monoclinic Hf₂ZrN₄ (hafnium zirconium nitride) (C2/m, No. 12) by r²SCAN -> shear modulus 124 GPa, modulus of elasticity 309 GPa
tetragonal Li₂HgSnSe₄ (lithium mercury tin selenide) (I4̄2m, No. 121) by r2SCAN+rVV10 -> shear modulus 14 GPa, modulus of elasticity 37 GPa
orthorhombic TlSn₂Se₃ (thallium tin selenide) (Immm, No. 71) by r2SCAN+rVV10 -> shear modulus 17 GPa, modulus of elasticity 47 GPa
monoclinic ordered Hg₀.₅Zn₀.₅O (C2/c, No. 15) by r²SCAN -> shear modulus 18 GPa, modulus of elasticity 49 GPa